Calculated properties

* Sn3Mg2O8 [C2/m, no. 12]: r²SCAN ν of the strongest IR band 458 cm-1, intensity of the strongest IR band 1639 km/mol, summed IR intensity ΣI_IR 7867 km/mol, ωLO,max 712 cm-1
* scacchite (MnCl2): r²SCAN+U+rVV10 and HSE06 ν of the strongest IR band 180 cm-1, intensity of the strongest IR band 410 km/mol, summed IR intensity ΣI_IR 482 km/mol, ωLO,max 290 cm-1
* NaGe3P3 [Pmc2_1, no. 26]: r²SCAN ν of the strongest IR band 365 cm-1, intensity of the strongest IR band 179 km/mol, summed IR intensity ΣI_IR 1228 km/mol, ωLO,max 400 cm-1
* VGaO3 [P2_1/m, no. 11]: r²SCAN+U and HSE06 ν of the strongest IR band 444 cm-1, intensity of the strongest IR band 830 km/mol, summed IR intensity ΣI_IR 3324 km/mol, ωLO,max 777 cm-1
* NiV(PO4)2 [P21/m]: PBEsol+U ν of the strongest IR band 892 cm-1, intensity of the strongest IR band 2429 km/mol, summed IR intensity ΣI_IR 12080 km/mol, ωLO,max 1269 cm-1
* Nd2O2Se [P-3m1]: r²SCAN ν of the strongest IR band 331 cm-1, intensity of the strongest IR band 2123 km/mol, summed IR intensity ΣI_IR 3733 km/mol, ωLO,max 534 cm-1
* CoPSe [Pbca, no. 61]: r²SCAN ν of the strongest IR band 386 cm-1, intensity of the strongest IR band 409 km/mol, summed IR intensity ΣI_IR 1343 km/mol, ωLO,max 461 cm-1
* double perovskite PtCoLa2O6: r²SCAN+U and HSE06 ν of the strongest IR band 538 cm-1, intensity of the strongest IR band 1077 km/mol, summed IR intensity ΣI_IR 7323 km/mol, ωLO,max 647 cm-1
* Si3As4 [P-43m, no. 215]: r²SCAN ν of the strongest IR band 329 cm-1, intensity of the strongest IR band 714 km/mol, summed IR intensity ΣI_IR 1169 km/mol, ωLO,max 436 cm-1
* AgHoSe2 [I4_1md, no. 109]: r²SCAN ν of the strongest IR band 172 cm-1, intensity of the strongest IR band 352 km/mol, summed IR intensity ΣI_IR 1027 km/mol, ωLO,max 216 cm-1
* CuBC4N4 [P-43m, no. 215]: r²SCAN ν of the strongest IR band 2286 cm-1, intensity of the strongest IR band 705 km/mol, summed IR intensity ΣI_IR 1257 km/mol, ωLO,max 2291 cm-1
* ScCuBaTeSe2 [Cmcm, no. 63]: r²SCAN+rVV10 and r²SCAN ν of the strongest IR band 139 cm-1, intensity of the strongest IR band 761 km/mol, summed IR intensity ΣI_IR 1993 km/mol, ωLO,max 255 cm-1